monoclinic gallium(III) oxide, Mn in an interstitial position (Mnᵢ), with the pure elements as reservoirs by rev-vdW-DF2 with HSE06 band edges (remark: a lower state may be missing; an unsure finite-size correction; not checked against measurements) -> defect formation enthalpy with the Fermi energy at midgap 0.68 eV, q minimizing the formation energy E_f(q) at EF = Eg/2 above the VBM 4 e
ordered Sc₀.₁₂₅Al₀.₈₇₅N (Cm), H at the N position (HN), an ordered alloy, on the 4b site with 3 Al + 1 Sc neighbours at a mean 1.91 Å, with the pure elements as reservoirs by HSE06 (remark: not checked against measurements) -> defect formation enthalpy with the Fermi energy at midgap 4.05 eV, q minimizing the formation energy E_f(q) at EF = Eg/2 above the VBM 2 e, energy of formation for net charge +2 with the electron chemical potential at the VBM -1.32 eV, energy of formation for net charge +1 with the electron chemical potential at the VBM 1.57 eV, energy of formation for net charge 0 with the electron chemical potential at the VBM 4.63 eV, energy of formation for net charge -1 with the electron chemical potential at the VBM 8.77 eV
GaAl7N8 (Cm), C on Ga's site, an ordered alloy, with the pure elements as reservoirs by HSE06 (remark: not checked against measurements) -> defect formation enthalpy with the Fermi energy at midgap 4.91 eV, q minimizing the formation energy E_f(q) at EF = Eg/2 above the VBM 1 e, energy of formation for net charge +1 with the electron chemical potential at the VBM 2.29 eV, energy of formation for net charge 0 with the electron chemical potential at the VBM 6.16 eV, energy of formation for net charge -1 with the electron chemical potential at the VBM 10.08 eV
zinc-blende InP (F-43m), Ge on P's site, with the pure elements as reservoirs by rev-vdW-DF2 with HSE06 band edges (remark: not checked against measurements) -> defect formation enthalpy with the Fermi energy at midgap 1.35 eV, q minimizing the formation energy E_f(q) at EF = Eg/2 above the VBM -1 e
ordered In₀.₇₅Al₀.₂₅As (P4̄3m), Mo at the In position (MoIn), an ordered alloy, with the pure elements as reservoirs by r2SCAN+rVV10 with HSE06 band edges (remark: not checked against measurements) -> defect formation enthalpy with the Fermi energy at midgap 2.16 eV, q minimizing the formation energy E_f(q) at EF = Eg/2 above the VBM 1 e
GeSi3 (P-4m2), Ta on Ge's site, an ordered alloy, with the pure elements as reservoirs by r2SCAN with HSE06 band edges (remark: not checked against measurements) -> defect formation enthalpy with the Fermi energy at midgap 3.38 eV, q minimizing the formation energy E_f(q) at EF = Eg/2 above the VBM 0.00 e
α-germanium monotelluride, Pb at the Ge position (PbGe), with the pure elements as reservoirs by rev-vdW-DF2 with HSE06 band edges (remark: not checked against measurements) -> defect formation enthalpy with the Fermi energy at midgap -0.15 eV, q minimizing the formation energy E_f(q) at EF = Eg/2 above the VBM 0.00 e
zinc-blende AlAs (F-43m), Fe on Al's site, with the pure elements as reservoirs by HSE06 (remark: a hybrid suits this metal reservoir poorly; not checked against measurements) -> defect formation enthalpy with the Fermi energy at midgap 1.47 eV, q minimizing the formation energy E_f(q) at EF = Eg/2 above the VBM -1 e, energy of formation for net charge 0 with the electron chemical potential at the VBM 1.67 eV, energy of formation for net charge -1 with the electron chemical potential at the VBM 2.52 eV
arsenic selenide (C2/m), O at the Se position (OSe), on the 4i site with 3 As neighbours at a mean 2.64 Å, with the pure elements as reservoirs by rev-vdW-DF2 with HSE06 band edges (remark: a lower state may be missing; not checked against measurements) -> defect formation enthalpy with the Fermi energy at midgap -1.09 eV, q minimizing the formation energy E_f(q) at EF = Eg/2 above the VBM 0.00 e
zincblende Ge₀.₅Si₀.₅ (F4̄3m), Mn at the Ge position (MnGe), with the pure elements as reservoirs by HSE06 (remark: a hybrid suits this metal reservoir poorly; not checked against measurements) -> defect formation enthalpy with the Fermi energy at midgap 1.66 eV, q minimizing the formation energy E_f(q) at EF = Eg/2 above the VBM -1 e, energy of formation for net charge 0 with the electron chemical potential at the VBM 1.75 eV, energy of formation for net charge -1 with the electron chemical potential at the VBM 2.21 eV, energy of formation for net charge -2 with the electron chemical potential at the VBM 3.07 eV
zinc-blende GaSb (F-43m), W on Ga's site, with the pure elements as reservoirs by rev-vdW-DF2 with HSE06 band edges (remark: an unsure finite-size correction; not checked against measurements) -> defect formation enthalpy with the Fermi energy at midgap 4.05 eV, q minimizing the formation energy E_f(q) at EF = Eg/2 above the VBM 1 e
2H-WS2 (P63/mmc), C on S's site, with the pure elements as reservoirs by HSE06 (remark: not checked against measurements) -> defect formation enthalpy with the Fermi energy at midgap 3.67 eV, q minimizing the formation energy E_f(q) at EF = Eg/2 above the VBM -1 e, energy of formation for net charge 0 with the electron chemical potential at the VBM 3.85 eV, energy of formation for net charge -1 with the electron chemical potential at the VBM 4.46 eV
1T-HfS2 (P-3m1), Sn on Hf's site, with the pure elements as reservoirs by r2SCAN+rVV10 with HSE06 band edges (remark: not checked against measurements) -> defect formation enthalpy with the Fermi energy at midgap 4.36 eV, q minimizing the formation energy E_f(q) at EF = Eg/2 above the VBM 0.00 e
disilicon dinitride oxide (Cmc2₁), B at the Si position (BSi), with the pure elements as reservoirs by rev-vdW-DF2 with HSE06 band edges (remark: not checked against measurements) -> defect formation enthalpy with the Fermi energy at midgap 1.09 eV, q minimizing the formation energy E_f(q) at EF = Eg/2 above the VBM -1 e
tetragonal BTO (P4mm), W at the Ti position (WTi), with the pure elements as reservoirs by HSE06 (remark: the perfect host is probably unstable at 0 K; a hybrid suits this metal reservoir poorly; not checked against measurements) -> defect formation enthalpy with the Fermi energy at midgap 1.30 eV, q minimizing the formation energy E_f(q) at EF = Eg/2 above the VBM 2 e, energy of formation for net charge +2 with the electron chemical potential at the VBM -2.07 eV, energy of formation for net charge +1 with the electron chemical potential at the VBM 0.90 eV
sellaite (magnesium fluoride), Zn in an interstitial position (Znᵢ), with the pure elements as reservoirs by rev-vdW-DF2 with HSE06 band edges (remark: a lower state may be missing; the guest may have taken a host atom's site; an unsure finite-size correction; not checked against measurements) -> defect formation enthalpy with the Fermi energy at midgap 2.44 eV, q minimizing the formation energy E_f(q) at EF = Eg/2 above the VBM 2 e
cadmoselite (cadmium selenide), W in an interstitial position (Wᵢ), with the pure elements as reservoirs by rev-vdW-DF2 with HSE06 band edges (remark: a lower state may be missing; an unsure finite-size correction; not checked against measurements) -> defect formation enthalpy with the Fermi energy at midgap 4.15 eV, q minimizing the formation energy E_f(q) at EF = Eg/2 above the VBM 3 e
alpha-silicon nitride, C at the N position (CN), on the 2a site with 3 Si neighbours at a mean 1.73 Å, with the pure elements as reservoirs by HSE06 (remark: not checked against measurements) -> defect formation enthalpy with the Fermi energy at midgap 2.90 eV, q minimizing the formation energy E_f(q) at EF = Eg/2 above the VBM -1 e, energy of formation for net charge +1 with the electron chemical potential at the VBM 1.96 eV, energy of formation for net charge 0 with the electron chemical potential at the VBM 3.43 eV, energy of formation for net charge -1 with the electron chemical potential at the VBM 5.97 eV
cubic zinc(II) selenide, C at the Se position (CSe), with the pure elements as reservoirs by HSE06 (remark: not checked against measurements) -> defect formation enthalpy with the Fermi energy at midgap 5.82 eV, q minimizing the formation energy E_f(q) at EF = Eg/2 above the VBM -1 e, energy of formation for net charge 0 with the electron chemical potential at the VBM 6.54 eV, energy of formation for net charge -1 with the electron chemical potential at the VBM 7.03 eV, energy of formation for net charge -2 with the electron chemical potential at the VBM 8.28 eV
zirconium dioxide (Pca2₁), Ir at the Zr position (IrZr), with the pure elements as reservoirs by rev-vdW-DF2 with HSE06 band edges (remark: not checked against measurements) -> defect formation enthalpy with the Fermi energy at midgap 9.74 eV, q minimizing the formation energy E_f(q) at EF = Eg/2 above the VBM -1 e
ordered In₀.₁₂₅Al₀.₈₇₅N (Cm), B in an interstitial position (Bᵢ), an ordered alloy, with the pure elements as reservoirs by HSE06 (remark: a lower state may be missing; not checked against measurements) -> defect formation enthalpy with the Fermi energy at midgap 3.23 eV, q minimizing the formation energy E_f(q) at EF = Eg/2 above the VBM 3 e, energy of formation for net charge +3 with the electron chemical potential at the VBM -3.59 eV, energy of formation for net charge +2 with the electron chemical potential at the VBM -1.30 eV, energy of formation for net charge +1 with the electron chemical potential at the VBM 1.50 eV, energy of formation for net charge 0 with the electron chemical potential at the VBM 5.30 eV
cubic scandia (Ia3̄), Ti at the Sc position (TiSc), on the 8a site with 6 O neighbours at a mean 2.12 Å, with the pure elements as reservoirs by rev-vdW-DF2 with HSE06 band edges (remark: not checked against measurements) -> defect formation enthalpy with the Fermi energy at midgap 0.95 eV, q minimizing the formation energy E_f(q) at EF = Eg/2 above the VBM 1 e
4H-silicon carbide (P6₃mc), O at the C position (OC), on the 2b site with 4 Si neighbours at a mean 1.88 Å, with the pure elements as reservoirs by rev-vdW-DF2 with HSE06 band edges (remark: not checked against measurements) -> defect formation enthalpy with the Fermi energy at midgap -1.38 eV, q minimizing the formation energy E_f(q) at EF = Eg/2 above the VBM 2 e
zinc-blende InAs (F-43m), C on As's site, with the pure elements as reservoirs by r2SCAN+rVV10 with HSE06 band edges (remark: not checked against measurements) -> defect formation enthalpy with the Fermi energy at midgap 3.44 eV, q minimizing the formation energy E_f(q) at EF = Eg/2 above the VBM -1 e
HfSiO4 (I41/amd), Ti on Si's site, with the pure elements as reservoirs by rev-vdW-DF2 with HSE06 band edges (remark: not checked against measurements) -> defect formation enthalpy with the Fermi energy at midgap 0.27 eV, q minimizing the formation energy E_f(q) at EF = Eg/2 above the VBM 0.00 e
ordered PbZr₀.₅Ti₀.₅O₃ (R3m), Al at the Ti position (AlTi), with the pure elements as reservoirs by rev-vdW-DF2 with HSE06 band edges (remark: not checked against measurements) -> defect formation enthalpy with the Fermi energy at midgap 1.18 eV, q minimizing the formation energy E_f(q) at EF = Eg/2 above the VBM -1 e
cubic STO (Pm3̄m), As in an interstitial position (Asᵢ), in the growth that favours it most, with chemical potentials relative to the elements of 0 eV for As by r2SCAN with HSE06 band edges (remark: a lower state may be missing; not checked against measurements) -> defect formation enthalpy with the Fermi energy at midgap 3.28 eV
anosovite-type tantalum(V) nitride, Na at the Ta position (NaTa), on the 4c site with 6 N neighbours at a mean 2.08 Å, with the pure elements as reservoirs by r2SCAN with HSE06 band edges (remark: not checked against measurements) -> defect formation enthalpy with the Fermi energy at midgap 6.85 eV, q minimizing the formation energy E_f(q) at EF = Eg/2 above the VBM -4 e
cubic diamond (carbon), Ar in an interstitial position (Arᵢ), with the pure elements as reservoirs by rev-vdW-DF2 with HSE06 band edges (remark: a lower state may be missing; not checked against measurements) -> defect formation enthalpy with the Fermi energy at midgap 26.63 eV, q minimizing the formation energy E_f(q) at EF = Eg/2 above the VBM 0.00 e
anatase titania (I4₁/amd), Ba at the Ti position (BaTi), with the pure elements as reservoirs by HSE06 (remark: a hybrid suits this metal reservoir poorly; not checked against measurements) -> defect formation enthalpy with the Fermi energy at midgap 8.02 eV, q minimizing the formation energy E_f(q) at EF = Eg/2 above the VBM 0.00 e, energy of formation for net charge 0 with the electron chemical potential at the VBM 8.02 eV, energy of formation for net charge -2 with the electron chemical potential at the VBM 12.29 eV
indium gallium zinc oxide (R3m), Gd at the Zn position (GdZn), with the pure elements as reservoirs by rev-vdW-DF2 with HSE06 band edges (remark: the guest's 4f shell is frozen; not checked against measurements) -> defect formation enthalpy with the Fermi energy at midgap -4.75 eV, q minimizing the formation energy E_f(q) at EF = Eg/2 above the VBM 1 e
trigonal yttrium oxyfluoride, As at the F position (AsF), with the pure elements as reservoirs by rev-vdW-DF2 with HSE06 band edges (remark: not checked against measurements) -> defect formation enthalpy with the Fermi energy at midgap 10.28 eV, q minimizing the formation energy E_f(q) at EF = Eg/2 above the VBM 1 e